When CaVZnF6 (space group P312, No. 149) is calculated with PBEsol, the shear modulus (Hill average) is 25.92 GPa, the Young's modulus (Hill average) is 70.10 GPa, the elastic constant C11 is 120.4 GPa, the elastic constant C12 is 72.87 GPa, the elastic constant C13 is 66.60 GPa and the elastic constant C33 is 81.84 GPa.